{"compound": "Pd7In3", "space_group": "C2/m", "system": "(010) surface, 8.2 Å film", "method": "HSE06 hybrid DFT", "work function Φ [eV]": 4.42}
{"compound": "tetragonal tantalum diarsenide", "space_group": "#139", "system": "(101) surface, 9.5 Å thick", "method": "optB88-vdW", "work function Φ [eV]": 5.01}
{"compound": "tetragonal GaInIr2", "space_group": "#123", "system": "(110) surface, 10.5 Å thick", "method": "HSE06 hybrid DFT", "work function Φ [eV]": 4.83}
{"compound": "tetragonal Al2CuNiLa", "space_group": "#129", "system": "(100) surface, 8.4 Å thick", "method": "DFT (PBEsol)", "work function Φ [eV]": 3.79}
{"compound": "orthorhombic Al2Mn", "space_group": "#70", "system": "(010) surface, 3.9 Å thick", "method": "PBEsol+SOC", "work function Φ [eV]": 4.69}
{"compound": "tetragonal TaHfC2", "space_group": "#129", "system": "(100) surface, 9.6 Å thick", "method": "HSE06 hybrid DFT", "work function Φ [eV]": 3.61}
{"compound": "Rh5Zn", "system": "(101) film, about 10 Å thick ({331} on the underlying cubic axes), with Pt for the outermost Rh", "method": "HSE06 hybrid DFT", "work function Φ [eV]": 4.91}
{"compound": "monoclinic Mo3Ta5", "space_group": "#12", "system": "(010) surface, 4.8 Å thick", "method": "DFT (PBEsol)", "work function Φ [eV]": 3.73}
{"compound": "Ni2TlSe2", "space_group": "I4/mmm", "system": "(101) surface, 7.3 Å film", "method": "rVV10", "work function Φ [eV]": 4.90}
{"compound": "tetragonal NiCo2Fe2", "space_group": "#107", "system": "(100) surface, 4.9 Å thick", "method": "DFT (PBEsol)", "work function Φ [eV]": 4.48}
{"compound": "Z phase (CrNbN)", "system": "(110) surface, 4.2 Å thick", "method": "HSE06 hybrid DFT", "work function Φ [eV]": 3.78}
{"compound": "L10 IrTa", "system": "(110) surface, 4.0 Å thick", "method": "DFT (PBEsol)", "work function Φ [eV]": 4.45}
{"compound": "tetragonal CrMoW", "space_group": "#129", "system": "(100) surface, 6.1 Å thick", "method": "HSE12s+SOC", "work function Φ [eV]": 3.77}
{"compound": "tetragonal VNbB", "space_group": "#139", "system": "(100) surface, 8.2 Å thick", "method": "r2SCAN meta-GGA", "work function Φ [eV]": 3.97}
{"compound": "Pd2MgAs", "system": "thin film exposing the (001) face, slab thickness of about 8 Å, surface indexed in the ordered cell", "method": "HSE12s", "work function Φ [eV]": 4.58}
{"compound": "cubic V4SiSe8", "space_group": "#216", "system": "(001) surface, 14.9 Å thick", "method": "DFT (PBEsol)", "work function Φ [eV]": 4.67}
{"compound": "tetragonal SnPd3", "space_group": "#139", "system": "(100) surface, 8.1 Å thick", "method": "rev-vdW-DF2", "work function Φ [eV]": 4.86}
{"compound": "hexagonal PtY3Mg3Si2", "space_group": "#189", "system": "(10-10) surface, 12.4 Å thick", "method": "r2SCAN meta-GGA", "work function Φ [eV]": 2.88}
{"compound": "trigonal PdPtTe3Se", "space_group": "#156", "system": "2D sheet, 2-layer", "method": "DFT-LDA", "remark": "doubtful", "work function Φ [eV]": 5.34}
{"compound": "Ag3Au4Pd", "system": "thin film exposing the (100) face, thickness ≈ 10 Å, indexed as {110} in the underlying tetragonal cell, Li substituted for the outermost Ag", "method": "optB88-vdW", "work function Φ [eV]": 4.62}
{"compound": "Pt2Pd2Ni5", "space_group": "C2/m", "system": "(100) surface, 10.4 Å film", "method": "r2SCAN meta-GGA", "work function Φ [eV]": 4.63}
{"compound": "WCoGe", "space_group": "P-62m", "system": "(10-10) surface, 5.2 Å film", "method": "r²SCAN+rVV10", "work function Φ [eV]": 4.53}
{"compound": "tetragonal CuAgBaSb2", "space_group": "#129", "system": "(100) surface, 9.4 Å thick", "method": "DFT (PBEsol)", "work function Φ [eV]": 3.94}
{"compound": "cubic RuTaLiSi", "space_group": "#216", "system": "(110) surface, 10.6 Å thick", "method": "r2SCAN meta-GGA", "work function Φ [eV]": 3.58}
{"compound": "orthorhombic InRh3", "space_group": "#59", "system": "(100) surface, 4.5 Å thick", "method": "HSE06 hybrid DFT", "work function Φ [eV]": 4.61}
{"compound": "orthorhombic Ni5Ru", "space_group": "#59", "system": "(010) surface, 15.0 Å thick", "method": "DFT (PBEsol)", "work function Φ [eV]": 4.95}
{"compound": "Au4Ag5In", "space_group": "C2/m", "system": "(100) surface, 7.2 Å film", "method": "HSE06 hybrid DFT", "work function Φ [eV]": 4.26}
{"compound": "orthorhombic Ga2Pd3Mg3", "space_group": "#63", "system": "(110) surface, 7.7 Å thick", "method": "optB88-vdW", "work function Φ [eV]": 3.62}
{"compound": "rhombohedral AlMo4Nb2Ti", "space_group": "#166", "system": "(10-10) surface, 5.2 Å thick", "method": "HSE06 hybrid DFT", "work function Φ [eV]": 3.79}
{"compound": "tetragonal Ga2Sc2La", "space_group": "#139", "system": "(100) surface, 4.4 Å thick", "method": "r²SCAN+SOC", "work function Φ [eV]": 2.79}
{"compound": "orthorhombic NiMoP", "space_group": "#62", "system": "(010) surface, 10.9 Å thick", "method": "HSE06 hybrid DFT", "work function Φ [eV]": 4.65}
{"compound": "tetragonal Ru4CrTi3", "space_group": "#123", "system": "(110) surface, 10.7 Å thick", "method": "r2SCAN meta-GGA", "work function Φ [eV]": 4.56}